Cs₆HCl₂F₃ [No. 12]; r2SCAN+rVV10; E_f: -2.25 eV atom⁻¹
Zr4V4Ni3Ru [Amm2]; DFT-r2SCAN; E_f: -0.30 eV atom⁻¹
BaSb₂S₄ [No. 14]; r2SCAN+rVV10; E_f: -1.01 eV atom⁻¹
Ba₄Al₃Sn [No. 25]; DFT-r2SCAN; E_f: -0.37 eV atom⁻¹
Sr₂SeS [No. 129]; r2SCAN+rVV10; E_f: -2.43 eV atom⁻¹
C16H13ClN2O3 [Cc]; r2SCAN+rVV10; E_f: -0.17 eV atom⁻¹
NiPt₂ [No. 12]; DFT-r2SCAN; E_f: -0.09 eV atom⁻¹
Sr2FeGaO5 [Cmc21]; r2SCAN+U; E_f: -2.48 eV atom⁻¹
RbPTeSe₃ [No. 12]; r2SCAN+rVV10; E_f: -0.52 eV atom⁻¹
TiMn₃ [No. 12]; DFT-r2SCAN; E_f: 0.03 eV atom⁻¹
Ba₈Ag₂In [No. 12]; DFT-r2SCAN; E_f: -0.14 eV atom⁻¹
CsKPuF₆ [No. 163]; r2SCAN+U; E_f: -3.51 eV atom⁻¹